DFT-PBEsol run on In3P2As (space group Cm, monoclinic), -3% biaxial strain in the (001) plane finished: strain energy = 18.68 meV atom⁻¹, mean in-plane stress (negative in compression) = -3.825 GPa
PBE+D3 run on Sr-Zn-Bi compound Sr2ZnBi2 (space group Ibam, orthorhombic), +2.4% uniaxial strain along [001], other dimensions held finished: strain energy = 3.320 meV atom⁻¹, uniaxial tensile stress (negative in compression) = 1.245 GPa